An O atom (bonded to 3 Ga; 3.09 Å from the defect) at interstitial H (charge +1; as a hydroxyl; nearest metals Ga at 2.3 Å, Ga at 2.7 Å, In at 2.7 Å, Ga at 2.8 Å and Ga at 2.9 Å) in amorphous indium gallium oxide with an atomic In:Ga ratio of 1:2 was studied in HSE06 on r2SCAN geometries (remark: such values missed their lab check; a learned potential made the glass; includes a lasting rearrangement of the glass), where its oxygen-17 quadrupolar coupling C_Q equals 5.98 MHz.